Calculated properties

Formula	Symmetry	System	Method	Remark	Result
La$_{5}$YIn$_{6}$	#71	-	DFT-PBEsol	-	calculated bandgap 0.00 eV
BaSeS	Cmcm	sheet, 2 layers	r2SCAN+D3(BJ)	-	electron affinity χ 3.31 eV
Y2PtTe	-	(11-20) film, about 12 Å thick (on the ordered crystal's own axes)	DFT-HSE06	-	WF 3.26 eV
Bi3InTe6	Cm	Sb substituting for Bi (site 3 of 3), 1 in 9	HSE06+D3(BJ)	doubtful: it includes the strain energy of another functional's geometry	ΔE$_{sub}$ 0.34 eV
Ta$_{6}$Nb	#148	neutral antisite niobium on the tantalum sublattice, supercell of 35 atoms, under tantalum-rich conditions	MS1	doubtful: it includes the strain energy of another functional's geometry	defect formation energy -0.10 eV
Y$_{3}$Se$_{2}$ (10$\bar{1}$1)	#167	14.2 Å thick layer	DFT-HSE06	-	density of states within about 0.2 eV of the Fermi energy 0.549 states/eV per atom
TaPt	Cmcm	(110) surface, 5.4 Å film	DFT-r2SCAN	-	γ$_{surf}$ 2.06 J m-2
TaPd$_{6}$Cu$_{5}$	#65	-	DFT-PBEsol	-	ΔE$_{f}$ -0.24 eV per atom
Hf$_{4}$Ni$_{4}$Bi$_{3}$Sb	#42	-	r2SCAN+D3(BJ)	-	avg. NN distance (Sb) 2.572 angstrom
Cu$_{8}$Ge	#139	-	DFT-r2SCAN	-	density of states within about 0.2 eV of the Fermi energy 0.274 states/eV per atom
DySe	Fm-3m	(001) surface, 11.5 Å film	DFT-r2SCAN	-	γ$_{surf}$ 0.52 J m-2
MgZn$_{4}$Se$_{4}$Te	#8	-	PET-OMAD-S (machine-learned potential)	-	lowest optical phonon frequency at Γ (imaginary shown as negative) 48.62 1/cm
Ti2V3C4	C2/m	(001) surface, 12.7 Å film	HISS	-	WF 3.04 eV
AgCu$_{3}$ (100)	#129	5.5 Å thick layer	DFT-PBEsol	-	density of states within about 0.2 eV of the Fermi energy 0.329 states/eV per atom
Zr$_{5}$MoRh$_{4}$	#123	-	PET-OMAD-S (machine-learned potential)	-	lowest optical phonon frequency at Γ (imaginary shown as negative) 42.76 1/cm
Cu$_{3}$AsTe$_{4}$	#42	-	DFT-r2SCAN	-	atomic volume 26.5 Å³/atom
CsSrBiBr6	P312	(11-20) surface, 3.8 Å film	HISS	-	IP 7.54 eV
CdMg$_{4}$O$_{5}$	#82	-	HSE06+BSE	-	reflectivity R(λ = 589 nm) 9.720 %; 589 nm refractive index 1.906
MgCd$_{2}$S$_{3}$	#8	neutral sulfur vacancy defect (site 2 of 6), 36 atoms/cell	AM05	-	calculated max. energy gap near E$_{F}$ 1.890 eV; calculated energy of the lowest unoccupied state relative to the highest occupied state 1.890 eV
ZrAl$_{2}$Si (100)	#139	9.6 Å thick layer	DFT (LDA)	-	density of states within about 0.2 eV of the Fermi energy 0.408 states/eV per atom
perovskite CaPbO$_{3}$ (100)	-	11.8 Å thick layer	DFT-PBEsol	-	electron affinity χ 5.57 eV
TaNi	P4/nmm	-	DFT (LDA)	-	density of states within about 0.4 eV of the Fermi energy 0.567 states/eV per atom
CaCrP$_{2}$O$_{7}$	#2	neutral oxygen vacancy defect (site 1 of 7), 44 atoms/cell	PBEsol+DMFT	not the ground state	largest lasting magnetic moment of any d shell in the paramagnetic regime 3.953 Bohr magnetons; largest instantaneous d-shell magnetic moment 4.006 Bohr magnetons
Co$_{3}$Sn$_{7}$	#229	cadmium at the tin position (7-fold site), 1 out of 28	DFT (LDA)	-	density of states within about 0.4 eV of the Fermi energy 0.470 states/eV per atom